DFT results

Fe3 Si4 (001) (C2/m), 4.4 Å thick by DFT (PBEsol) -> surface energy 1.95 J/m²
Au6 In3 Sb2 (001) (P2₁/c), 9.8 Å thick by DFT (PBEsol) (remark: doubtful: the cells may differ in a second way, such as a distortion that only some of them made, so their differences needn't come from the stated change) -> surface energy 0.46 J/m²
As1 Ga1 In4 P4 (100) (I-4m2), 4.1 Å thick by HSE06 hybrid DFT (remark: doubtful: it includes the strain energy of another functional's geometry) -> surface energy 0.53 J/m²
In2SeS (Pmn21), (110) surface, 11.4 Å film by r²SCAN+D4 -> surface energy 0.53 J/m²
Sc6PtSe2 (P-62m), (10-10) surface, 6.5 Å film by r2SCAN meta-GGA -> surface energy 0.75 J/m²
Al6 Fe5 Ni1 (010) (Cmmm), 6.0 Å thick by PBEsol+SOC -> surface energy 2.40 J/m²
S1 Sb1 Sc2 (11-20) (R3m), 7.4 Å thick by r²SCAN+SOC -> surface energy 0.98 J/m²
Au1 Ge2 La1 Pd1 (100) (P4/nmm), 4.4 Å thick by r2SCAN meta-GGA -> surface energy 1.08 J/m²
ZrTi5C6 (C2/m), (010) surface, 9.3 Å film by DFT-LDA (remark: doubtful: it includes the strain energy of another functional's geometry) -> surface energy 4.07 J/m²
C1 Mo1 Ti1 (11-20) (R3m), 9.1 Å thick by r²SCAN+SOC -> surface energy 3.17 J/m²
Zr3Te (P4/mmm), (110) surface, 5.2 Å film by r²SCAN+D3(BJ)-ATM -> surface energy 1.43 J/m²
YGeS (I4/mmm), (100) surface, 3.7 Å film by PET-OMat-S (machine-learned potential) -> surface energy 0.72 J/m²
Lu2O2Se (P63/mmc), (11-20) surface, 7.4 Å film by vdW-DF-cx (remark: doubtful: it includes the strain energy of another functional's geometry) -> surface energy 1.30 J/m²
Mg2 Ru2 Sn1 (100) (P4/mbm), 9.9 Å thick by SG4 (remark: doubtful: it includes the strain energy of another functional's geometry) -> surface energy 1.71 J/m²
Cu5 Ru1 (100) (C2/m), 15.4 Å thick by optB88-vdW (remark: doubtful: it includes the strain energy of another functional's geometry) -> surface energy 1.69 J/m²
Al1 B1 Cu2 S4 (100) (I-4), 10.1 Å thick by r2SCAN meta-GGA -> surface energy 1.20 J/m²